HISS run on MnGaAl2 intermetallic (No. 139) (remark: doubtful; without LO-TO splitting) finished: highest-frequency Γ mode without LO–TO splitting = 293 cm-1
DFT-PBEsol run on Ga2AlPSb2 (No. 156), +2% equibiaxial strain in (10-10) (remark: without LO-TO splitting) finished: highest-frequency Γ mode without LO–TO splitting = 329 cm-1
DFT-PBEsol run on potassium rubidium silver oxide KRbAg2O4 (No. 38), under 2.5 GPa pressure (remark: without LO-TO splitting) finished: highest-frequency Γ mode without LO–TO splitting = 601 cm-1
DFT-PBEsol run on yttrium cobalt germanide Y2CoGe (No. 38) finished: formation energy from the elements = -0.57 eV per atom
DFT-HSE06 run on LaNiMnGe2 (F222) finished: calculated E_gap = 0.00 eV
r2SCAN+D3(BJ) run on N2SeS2O2 (No. 15) finished: cell parameter a = 16.19 angstrom, unit cell dimension b = 4.450 angstrom, unit cell dimension c = 6.946 angstrom, density = 2.722 g/cm3, nearest-neighbor distance averaged over all atoms = 1.536 angstrom, β angle of the conventional unit cell = 97.93 °
DFT-r2SCAN run on B4PAsSb2 (No. 25) finished: volume per atom = 15.3 Å³/atom
TM run on manganese phosphide MnP (No. 63) (remark: doubtful: the cell isn't fully relaxed) finished: average DOS within approximately ±0.2 eV of the Fermi level = 0.721 states/eV per atom, average band velocity magnitude at E_F = 2.215 10⁵ m/s